Computed values

Calculations on BiLa5Sb4 (R-3m, rhombohedral) with r²SCAN+rVV10 yield an average La Bader charge of 1.59 e, an average Bi Bader charge of -1.53 e and an average Sb Bader charge of -1.61 e.
Calculations on Cs3Cd2PuBr9 (P-3m1) with r²SCAN+U yield an average Cs Bader charge of 0.88 e, an average Cd Bader charge of 0.99 e, an average Pu Bader charge of 1.71 e and an average Br Bader charge of -0.71 e.
Calculations on AuPd2Sc2 (P4/mbm, tetragonal) with DFT-r2SCAN yield an average Sc Bader charge of 1.65 e, an average Pd Bader charge of -1.20 e and an average Au Bader charge of -0.91 e.
Calculations on HfPt4Sc3 (Pmmm, orthorhombic) with DFT-r2SCAN yield an average Sc Bader charge of 1.68 e, an average Hf Bader charge of 1.86 e and an average Pt Bader charge of -1.73 e.
Calculations on C8H12BClN4Se2Zn (P-1) with r²SCAN+rVV10 yield an average Zn Bader charge of 0.95 e, an average B Bader charge of 2.07 e, an average C Bader charge of 0.49 e, an average N Bader charge of -1.41 e, an average H Bader charge of -0.02 e and an average Se Bader charge of -0.16 e.
With DFT-r2SCAN, we obtain for V6Fe5Ru (Immm) an average V Bader charge of 0.85 e, an average Fe Bader charge of -0.72 e and an average Ru Bader charge of -1.51 e.
Calculations on AsNbO4 (Pnna, orthorhombic) with DFT-r2SCAN yield an average Nb Bader charge of 2.90 e, an average As Bader charge of 1.86 e and an average O Bader charge of -1.19 e.
With DFT-r2SCAN, we obtain for La2Pd2Al3 (C2/m) an average La Bader charge of 1.28 e, an average Pd Bader charge of -2.43 e and an average Al Bader charge of 0.76 e.
With r²SCAN+rVV10, we obtain for Ag2BiCa2Sb (Pm, monoclinic) an average Ca Bader charge of 1.41 e, an average Ag Bader charge of -0.55 e, an average Bi Bader charge of -0.84 e and an average Sb Bader charge of -0.88 e.
With DFT-r2SCAN, we obtain for Cu6Mg12Pd (Im-3, cubic) an average Mg Bader charge of 1.43 e, an average Pd Bader charge of -5.24 e and an average Cu Bader charge of -1.99 e.
Calculations on diamond-cubic germanium with DFT-r2SCAN yield an average Ge Bader charge of 0.00 e.
With DFT-r2SCAN, we obtain for AgZr2 (C2/m, monoclinic) an average Zr Bader charge of 0.53 e and an average Ag Bader charge of -1.06 e.
With DFT-r2SCAN, we obtain for Ru2Sn3Y3 (C2/m, monoclinic) an average Y Bader charge of 1.58 e, an average Ru Bader charge of -1.34 e and an average Sn Bader charge of -0.69 e.
With r²SCAN+rVV10, we obtain for AuO2Rb5 (Cmcm, orthorhombic) an average Rb Bader charge of 0.75 e, an average Au Bader charge of -0.84 e and an average O Bader charge of -1.46 e.
Calculations on RbSiTe3 (P-1, triclinic) with r²SCAN+rVV10 yield an average Rb Bader charge of 0.80 e, an average Si Bader charge of 0.87 e and an average Te Bader charge of -0.56 e.
With r²SCAN+rVV10, we obtain for C12H9BrN2 (P-1, triclinic) an average C Bader charge of 0.17 e, an average H Bader charge of 0.14 e, an average N Bader charge of -1.30 e and an average Br Bader charge of -0.73 e.
With DFT-r2SCAN, we obtain for Sc4CoNi2Zn (R-3m) an average Sc Bader charge of 1.47 e, an average Co Bader charge of -1.49 e, an average Ni Bader charge of -1.60 e and an average Zn Bader charge of -1.18 e.
Calculations on YPdSn2 (P4/nmm) with DFT-r2SCAN yield an average Y Bader charge of 1.64 e, an average Pd Bader charge of -0.86 e and an average Sn Bader charge of -0.39 e.
Calculations on KHoW2O8 (potassium holmium tungstate) (C2/c, monoclinic) with DFT-r2SCAN yield an average K Bader charge of 0.88 e, an average Ho Bader charge of 2.29 e, an average W Bader charge of 3.08 e and an average O Bader charge of -1.17 e.
With DFT-r2SCAN, we obtain for Ba2Li3N4Ta (C2/c, monoclinic) an average Li Bader charge of 0.87 e, an average Ba Bader charge of 1.35 e, an average Ta Bader charge of 2.27 e and an average N Bader charge of -1.89 e.
With DFT-r2SCAN, we obtain for SrB2TeO6 (R-3) an average Sr Bader charge of 1.70 e, an average B Bader charge of 2.41 e, an average Te Bader charge of 2.49 e and an average O Bader charge of -1.50 e.
With DFT-r2SCAN, we obtain for Co5PdPt2 (I4/mmm, tetragonal) an average Co Bader charge of 0.38 e, an average Pd Bader charge of -0.29 e and an average Pt Bader charge of -0.82 e.
Calculations on BaNb4O11 (P6322, hexagonal) with DFT-r2SCAN yield an average Ba Bader charge of 1.63 e, an average Nb Bader charge of 2.90 e and an average O Bader charge of -1.20 e.
With r²SCAN+rVV10, we obtain for AtHg2Se (C2, monoclinic) an average Hg Bader charge of 0.32 e, an average Se Bader charge of -0.36 e and an average At Bader charge of -0.28 e.